Calculated properties

Crystal & Symmetry & Case & Theory & Remark & Electron effective mass m* [m_0] \\
\hline
GeBi₃SbTe₇ & No. 156 & under biaxial strain of -2.25% in the (0001) plane & GLLB-SC & doubtful & 0.14 \\